DFT results

SevenNet-l3i5 (machine-learned potential) predicts that In5AlP4Sb2 in P3m1, #156 (-1.5% axial strain in the [1-100] direction) has an energy relative to the unstrained structure of 1.274 meV per atom and a tension-positive uniaxial stress of -0.960 GPa.
DFT (PBEsol) gives LaAgCdAs2 in P3m1, #156 an incompressibility of 74 GPa.
optPBE-vdW predicts that HfTi3Ga2N2 in P3m1, #156 (in the HfV3Ga2N2 lattice) has a D(E) averaged from about 0.2 eV below to about 0.2 eV above E_F of 0.346 states/eV per atom.
B3PW91 predicts that K2HfTeO6 in Fm-3m, #225 (uniaxial strain ∥ [001]: +2.4%, transverse dimensions constant) has a computed lowest direct band-gap energy E_dir of 4.255 eV.